Simulation summary

surface formed when 10.2 F atoms per nm² are added to clean Si(100) with p(2×2) dimer buckling, recoil ejection of SiF2 from the surface, SiF2 group with 2 Si–Si bonds to the solid and its Si at 1.49 Å below the outermost atom, launched as a whole with 5.413 eV along the outward normal, 1.18 nm² surface cell, T = 0 K, single trajectory by r2SCAN molecular dynamics -> ΔPE at 14.33 fs 0.87 eV, ΔPE at 28.68 fs 2.05 eV, ΔPE at 48.59 fs 3.44 eV, ΔPE at 87.82 fs 4.54 eV, ΔPE at 149.93 fs 3.84 eV, ΔPE at 198.97 fs 3.88 eV
F-modified W(110) (10.6 F nm⁻² added to the bare surface), recoil ejection of F from the surface, outermost surface F, 2-fold coordinated to W, one run after a 5.636 eV kick straight out along the normal, lateral cell area 0.85 nm², 0 K by r2SCAN molecular dynamics -> ΔPE at 7.4 fs 1.23 eV, ΔPE at 16.26 fs 2.83 eV, ΔPE at 25.55 fs 3.80 eV, ΔPE at 39.61 fs 4.40 eV, ΔPE at 56.31 fs 4.57 eV
Cl-modified Cu(111) (1.5 Cl nm⁻² added to the bare surface), recoil ejection of CuCl from the surface, kick along the outward normal to the group CuCl as a whole with ligands that it shared with its neighbours, which has 9 Cu-Cu and 2 Cl-Cu bonds to the surface and whose Cu lies 1.84 Å below the highest atom, 0.66 nm² cell at 0 K, one trajectory after a recoil of 4.85 eV by r2SCAN molecular dynamics -> ΔPE at 199.4 fs 4.29 eV
HfO2(-111) (monoclinic, clean surface), one impact of a neutral 25 eV Cl atom, incident along the normal, aimed at a point 0.1 Å from the highest Hf atom, on a line that passes 1.69 Å from O at the top and 0.10 Å from Hf 0.9 Å below the top, slab at 0 K, depths below the host's highest atom, negative above it by r2SCAN molecular dynamics (remark: one trajectory, not a mean) -> ΔPE at 0.8 fs -0.10 eV, ΔPE at 6.2 fs -0.23 eV, ΔPE at 11.5 fs -0.58 eV, ΔPE at 16.8 fs -0.88 eV, ΔPE at 22.3 fs 3.62 eV, ΔPE at 28.5 fs 20.63 eV
bare Pt(111), one impact of a neutral 6.8 eV Xe atom, incident at 30° from the normal, on a line that passes 1.91 Å from Pt at the top and 0.58 Å from Pt at the top, slab at 0 K, depths below the host's highest atom, negative above it by r2SCAN molecular dynamics (remark: one trajectory, not a mean) -> ΔPE at 161.7 fs 2.68 eV, ΔPE at 197.7 fs 2.42 eV, ΔPE at 233.7 fs 2.97 eV, ΔPE at 269.7 fs 2.81 eV, ΔPE at 305.7 fs 2.32 eV, ΔPE at 347.7 fs 1.58 eV
β-Si3N4(0001) with 6.0 F and 6.0 NH per nm², recoil ejection of NH from the surface, kick 50° from the outward normal at a random open azimuth to the group NH as a whole, which has 2 N-Si bonds to the surface and whose N lies 1.32 Å below the highest atom, 1.50 nm² cell at 0 K, one trajectory after a recoil of 11.63 eV by r2SCAN molecular dynamics -> ΔPE at 7.16 fs 4.75 eV, ΔPE at 19.71 fs 8.39 eV, ΔPE at 43.71 fs 8.30 eV, ΔPE at 64.84 fs 8.48 eV, ΔPE at 80.56 fs 8.63 eV, ΔPE at 94.06 fs 8.39 eV
Si0.5Ge0.5(100)-2×1 passivated with one chlorine atom per dimer atom, recoil ejection of GeCl from the surface, kick along the outward normal to the group GeCl as a whole, which has 2 Ge-Ge and 1 Ge-Si bonds to the surface and whose Ge lies 2.05 Å below the highest atom, 1.22 nm² cell at 0 K, one trajectory after a recoil of 7.011 eV by r2SCAN molecular dynamics -> ΔPE at 15.48 fs 0.83 eV, ΔPE at 31.81 fs 2.38 eV, ΔPE at 50.45 fs 3.50 eV, ΔPE at 76.58 fs 4.11 eV, ΔPE at 100.43 fs 4.35 eV, ΔPE at 132.23 fs 4.83 eV